First-principles data

## orthorhombic TiAsTe (space group Immm)
r2SCAN+rVV10 results
energy of formation: -0.8 eV per atom